First-principles data

Formula	Space group	Theory	Remark	Result
In0.1875Ga0.8125As0.3125Sb0.6875/InAs on InAs(110)	-	HSE06+SOC	-	electron barrier from the first layer into the second -0.497 eV; hole barrier from the first layer into the second 0.494 eV; calculated first layer's gap 0.303 eV; calculated second layer's gap 0.300 eV
HfZrO₄(110) [P-1] [baddeleyite (110)]/ZnF₂(101) [P4₂/mnm] interface	-	r2SCAN+rVV10	-	work of separation 1.51 J/m²; shortest distance across 1.87 Å; interface dipole -1.36 eV
ZrGe₂ on top of Ge(001)	-	r2SCAN	-	interface energy 1.04 J/m²
HfY₃N₄	Cmmm, No. 65	r2SCAN	-	energy given off on taking up solid Cu 0.00 eV per Cu atom; mass that the first step takes up as Cu 0.0 %
P42/mnm GeO2(100) on P4/nmm LaOBr(001)	-	r2SCAN+rVV10	-	work of separation 0.207 J/m²; shortest distance across 3.14 Å; interface dipole 0.191 eV
P4mm PbTiO3(100) on P43212 Cu2S(101)	-	r2SCAN+rVV10 with HSE06 band edges	-	valence offset (film less substrate) -1.75 eV; conduction offset (film less substrate) -0.208 eV
R-3c NaNO3(10-14) on P63mc GaN(10-10), fit 2	-	r2SCAN+rVV10 with HSE06 band edges	-	valence offset (film less substrate) -2.23 eV; conduction offset (film less substrate) -0.301 eV
P4/nmm LaOCl(001) on F-43m GaAs(110), fit 2	-	r2SCAN+rVV10	-	work of separation 0.182 J/m²; shortest distance across 3.44 Å; interface dipole 0.0663 eV
film of TiGa₃(101) [I4/mmm] on MgCO₃(10-14) [R-3c]	-	r2SCAN+rVV10 with HSE06 band edges	this method failed a lab check: a barrier's change between two metals on one substrate	electron barrier 2.52 eV; hole barrier 4.63 eV
GeSb₂Te₄(0001) [R-3m]/MoSe₂(0001) [P6₃/mmc] interface	-	r2SCAN+rVV10	-	work of separation 0.272 J/m²; shortest distance across 3.67 Å; interface dipole -0.0366 eV
film of Mg(0001) [P6₃/mmc] on LaP(100) [Fm-3m]	-	r2SCAN+rVV10 with HSE06 band edges	this method failed a lab check: a barrier's change between two metals on one substrate	electron barrier -0.458 eV; hole barrier 0.532 eV
LaFeO₃(100) [Pnma]/AlGaAs₂(112) [P-4m2] [zincblende (110)] interface	-	r2SCAN+rVV10	-	work of separation 1.65 J/m²; shortest distance across 1.80 Å; interface dipole -1.64 eV
In₂Se₃(10-10) [P6₁]/MoTe₂(0001) [P6₃/mmc] interface	-	r2SCAN+rVV10	-	work of separation 0.187 J/m²; shortest distance across 3.57 Å; interface dipole 0.291 eV
Mo(110) on Nb2C(01−12) (anti-CdI2 structure)	-	r2SCAN+rVV10	-	work of separation 4.05 J/m²; work of adhesion (at most twice the metal's surface energy) 4.05 J/m²; contact angle 78.4 degrees; spacing 1.93 Å
film of a-Y₀.₆Al₀.₄O₁.₂₉N₀.₁₄ on GaN	-	r2SCAN	a learned potential made the glass	insulator density 4.24 g/cm³; insulator's optical permittivity 3.58
Rh(100) [Fm-3m]/CaMoO₄(001) [I4₁/a] interface	-	r2SCAN+rVV10	-	shortest distance across 2.01 Å; interface dipole 0.585 eV